Computed values

| Compound | Space group | System | Theory | Remark | Result |
|---|---|---|---|---|---|
| hexagonal HfB2 | - | - | rSCAN | - | density of states within about 0.2 eV of the Fermi level 0.097 states/eV per atom |
| TiWN2 | R-3m | external pressure of 3 GPa | DFT-PBEsol | - | density of states within about 0.2 eV of the Fermi level 0.503 states/eV per atom; mean Fermi velocity 6.344 10⁵ m/s |
| AgNiAsCl | R3m | under biaxial strain of +1.5% in the (0001) plane | vdW-DF-cx | - | density of states within about 0.2 eV of the Fermi level 0.711 states/eV per atom; mean Fermi velocity 2.661 10⁵ m/s; energy relative to the unstrained cell 2.680 meV/atom; mean in-plane stress, positive in tension 1.312 GPa |
| MoSn2S6 | C2/m | +2% uniaxial deformation along [100] | optB88-vdW | - | density of states within about 0.2 eV of the Fermi level 0.469 states/eV per atom; spin polarisation near the Fermi level 33.20 %; largest spin moment on one atom 0.455 μB |
| Ni2Ge | P63/mmc | under biaxial strain of -1% in the (0001) plane | DFT-r2SCAN | - | density of states within about 0.2 eV of the Fermi level 0.595 states/eV per atom |
| AgSbPCl | Amm2 | external pressure of 3 GPa | DFT (LDA) | - | density of states within about 0.2 eV of the Fermi level 0.193 states/eV per atom |
| ordered Zr0.5Ti0.5C | P4/mmm | - | DFT-PBEsol | - | density of states within about 0.2 eV of the Fermi level 0.160 states/eV per atom; mean Fermi velocity 4.976 10⁵ m/s |
| C15 CaPt2 | Fd-3m | - | vdW-DF2 | - | density of states within about 0.2 eV of the Fermi level 0.686 states/eV per atom; shear modulus (Hill average) 39.74 GPa; Young's modulus (Hill average) 105.6 GPa; elastic constant C11 140.4 GPa; elastic constant C12 83.89 GPa; elastic constant C44 49.94 GPa |
| PdSb4 | Ccce | - | DFT-PBE | - | density of states within about 0.2 eV of the Fermi level 0.621 states/eV per atom |
| Hg2AsF | R3m | - | DFT-PBE | - | density of states within about 0.2 eV of the Fermi level 0.236 states/eV per atom; mean Fermi velocity 4.591 10⁵ m/s |
| Ca2Pb3SnSb2 | P-4m2 | shear strain of +2.25% between the [110] and [001] directions | DFT-PBE | - | density of states within about 0.2 eV of the Fermi level 0.565 states/eV per atom; energy relative to the unstrained cell 0.393 meV/atom; shear stress 0.259 GPa |
| MgRuO3 | R-3 | same cell size and shape as MgFeO3 | DFT-PBEsol | doubtful: the average over energy may be far from the value at the Fermi level itself, and can even change the other way | density of states within about 0.2 eV of the Fermi level 0.698 states/eV per atom |
| AlB2-type ZrB2 | - | - | DFT-PBEsol | - | density of states within about 0.2 eV of the Fermi level 0.104 states/eV per atom |
| InGaAsBi | Pmm2 | under biaxial strain of -1.2% in the (100) plane | DFT-PBE | doubtful | density of states within about 0.2 eV of the Fermi level 0.081 states/eV per atom |
| CoPt3GeSi3 | Pm | +1.5% uniaxial deformation along [100] | DFT-PBE | - | density of states within about 0.2 eV of the Fermi level 0.302 states/eV per atom; energy relative to the unstrained cell 1.787 meV/atom; uniaxial stress, positive in tension 2.465 GPa |
| Pd3Ni3GeSi2 | Pm | -1.5% uniaxial deformation along [100] | DFT (LDA) | - | density of states within about 0.2 eV of the Fermi level 0.251 states/eV per atom |
| CuSbSe2 | Immm | - | r2SCAN+rVV10 | - | density of states within about 0.2 eV of the Fermi level 0.153 states/eV per atom |
| Ba2BiNbO6 | P4/mmm | external pressure of 5 GPa | DFT-PBEsol | - | density of states within about 0.2 eV of the Fermi level 0.138 states/eV per atom |
| ordered PtPdGe0.5Si1.5 | Pm | - | DFT (LDA) | - | density of states within about 0.2 eV of the Fermi level 0.252 states/eV per atom |
| Ti3Co3GeSi2 | P-62m | - | SCAN | - | density of states within about 0.2 eV of the Fermi level 0.673 states/eV per atom |
| ordered Ge0.5SiSn0.5C | Imm2 | external pressure of 3 GPa | DFT (LDA) | - | density of states within about 0.2 eV of the Fermi level 0.235 states/eV per atom |
| Ga-II | I-43d | +1.6% uniaxial deformation along [111] | SCAN | - | density of states within about 0.2 eV of the Fermi level 0.380 states/eV per atom |
| Sr2TiRuO6 | P4/mmm | external pressure of 6 GPa | optB88-vdW | - | density of states within about 0.2 eV of the Fermi level 0.350 states/eV per atom |
| ordered Mg0.5Zn0.5Li3 | P4/mmm | same cell size and shape as MgAg6Zn | DFT (LDA) | - | density of states within about 0.2 eV of the Fermi level 0.407 states/eV per atom |